Calculated properties

[DFT (PBEsol)] Ir3ZnGa2 [P4/mmm] (remark: without LO-TO splitting): highest optical phonon frequency at Γ = 257 cm-1
[PET-MAD-S 1.6 (machine-learned potential)] Si2CN4 [Aea2] (remark: without LO-TO splitting): highest optical phonon frequency at Γ = 2267 cm-1